First-principles data

trigonal AgCu8In3 (space group P3m1), germanium dopant on an indium site (GeIn) (next to 3 Ag, 12 Cu and 1 In), sublattice concentration 1/9
functional: MACE-MPA-0 (machine-learned potential)
substitution energy: 0.58 eV

tetragonal ordered Zr0.5Ti1.5Ru (space group P4/mmm), tungsten dopant on a titanium site (WTi) (13-fold site), sublattice concentration 1/12
functional: DFT-r2SCAN
substitution energy: 0.98 eV

cubic Li2PtH6 (space group Fm-3m), iron dopant on a platinum site (FePt), sublattice concentration 1/8
functional: MACE-MPA-0+D3(BJ) (machine-learned potential)
substitution energy: 2.29 eV

rhombohedral TiNiAl5 (space group R3m), silicon dopant on an aluminum site (SiAl) (site 5 of 5), sublattice concentration 1/20
functional: mBEEF
remark: doubtful: it includes the strain energy of another functional's geometry
substitution energy: 0.21 eV

1T-TiSe2 (space group P-3m1), Ge substituting for Ti, 1 in 9
functional: DFT-r2SCAN
remark: doubtful: it includes the strain energy of another functional's geometry
substitution energy: 3.86 eV

CsCl-type RhIn, iron dopant on an indium site (FeIn), sublattice concentration 1/16
functional: r²SCAN+rVV10
substitution energy: 0.81 eV

HfTaS2Se2 (space group C2/m), P substituting for S, 1 in 12
functional: rVV10
substitution energy: 1.43 eV

trigonal AuIn2 (space group P31m), silver dopant on a gold site (AgAu) (site 1 of 2), sublattice concentration 1/9
functional: PET-OMat-S (machine-learned potential)
substitution energy: 0.60 eV

monoclinic Ba7In3O2 (space group P2/m), yttrium dopant on a barium site (YBa) (site 3 of 4), sublattice concentration 1/14
functional: DFT-HSE06
substitution energy: -0.45 eV

orthorhombic MgLa2Zn3In4 (space group C222), silver dopant on an indium site (AgIn) (site 2 of 3), sublattice concentration 1/12
functional: PET-OMAD-S (machine-learned potential)
substitution energy: 0.08 eV

Ga5Al3Sb8 (space group Cm), Te substituting for Sb (site 2 of 8), 1 in 24
functional: DFT-HSE06
remark: doubtful: it includes the strain energy of another functional's geometry
substitution energy: 0.62 eV

Sc3InGaN5 (space group R3m), Sn substituting for In, 1 in 4
functional: SG4
remark: doubtful: it includes the strain energy of another functional's geometry
substitution energy: -0.08 eV

trigonal LiNbO3, selenium dopant on a niobium site (SeNb), sublattice concentration 1/8
functional: DFT-r2SCAN
substitution energy: 9.10 eV

Mn5Si3-type Y5Si3, silver dopant on an yttrium site (AgY) (8-fold site), sublattice concentration 1/30
functional: DFT-HSE06
substitution energy: 1.57 eV

L21 MnCo2Al, beryllium dopant on a cobalt site (BeCo), sublattice concentration 1/16
functional: DFT-PBEsol
substitution energy: 0.51 eV

ε-GaSe, boron dopant on a selenium site (BSe) (site 1 of 2), sublattice concentration 1/16
functional: r²SCAN+D3(BJ)
remark: doubtful
substitution energy: 4.28 eV

tetragonal MgC2 (space group P4_2/mnm), tellurium dopant on a magnesium site (TeMg), sublattice concentration 1/8
functional: DFT-HSE06
substitution energy: 5.42 eV

In7P2As4Sb (space group Cm), Ga substituting for In (site 7 of 7), 1 in 21
functional: DFT-HSE06
remark: doubtful: it includes the strain energy of another functional's geometry
substitution energy: -0.08 eV

tetragonal Na2NiH4 (space group I4/mmm), zinc dopant on a nickel site (ZnNi), sublattice concentration 1/9
functional: rMS-RPBEl
remark: doubtful: it includes the strain energy of another functional's geometry
substitution energy: 0.61 eV

Mg4Ag3In (space group P4/mmm), Tl substituting for In, 1 in 4
functional: optB86b-vdW
remark: doubtful: it includes the strain energy of another functional's geometry
substitution energy: 0.17 eV

tetragonal SrCuCrAs2 (space group I-4m2), barium dopant on a strontium site (BaSr), sublattice concentration 1/5
functional: DFT-PBEsol
substitution energy: -0.10 eV

trigonal InGaPSb (space group P3m1), selenium dopant on an antimony site (SeSb), sublattice concentration 1/9
functional: r²SCAN+D4
remark: doubtful
substitution energy: -0.16 eV

monoclinic Sb3AsS6 (space group P2_1/m), phosphorus dopant on a sulfur site (PS) (site 3 of 6), sublattice concentration 1/24
functional: r²SCAN+D3(BJ)-ATM
substitution energy: 1.40 eV

monoclinic Mo3Al8 (space group C2/m), gallium dopant on an aluminum site (GaAl) (site 4 of 4), sublattice concentration 1/24
functional: DFT-PBEsol
substitution energy: 0.12 eV

trigonal Hf4SnSe8Te2 (space group P3m1), arsenic dopant on a tellurium site (AsTe) (site 1 of 2), sublattice concentration 1/6
functional: rev-vdW-DF2
remark: doubtful: it includes the strain energy of another functional's geometry
substitution energy: 0.97 eV

orthorhombic GeO2 (space group Ama2), selenium dopant on an oxygen site (SeO) (site 2 of 3), sublattice concentration 1/24
functional: DFT-PBEsol
substitution energy: 2.56 eV

ZrAg5 (space group P4/mmm), Cd substituting for Ag (site 3 of 3), 1 in 20
functional: DFT-PBEsol
substitution energy: -0.18 eV

rhombohedral Zr2GaC (space group R3m), lithium dopant on a gallium site (LiGa), sublattice concentration 1/7
functional: DFT-HSE06
substitution energy: 2.06 eV

Nb3GaC2 (space group P63/mmc), Zr substituting for Nb (3-fold site), 1 in 24
functional: DFT-HSE06
substitution energy: -0.28 eV

rhombohedral VCo2Si3 (space group R3m), iridium dopant on a cobalt site (Ir_Co) (next to 5 Si and 3 V), sublattice concentration 1/8
functional: DFT-r2SCAN
substitution energy: -0.20 eV

Mg12In3Ga (space group P4/mmm), Au substituting for Mg (site 4 of 5), 1 in 48
functional: DFT-HSE06
substitution energy: -0.75 eV

Zr2AuGe2 (space group P4/mbm), Ti substituting for Zr, 1 in 12
functional: DFT-HSE06
substitution energy: 0.80 eV